Calculated properties

We ran DFT (PBEsol) on Ti7Sn (I4/mmm, No. 139) (cell parameters taken from V7Sn) and found that its mean distance to the nearest neighbour is 2.496 Å and its mean distance from the Ti site to its first shell of neighbours is 2.729 Å.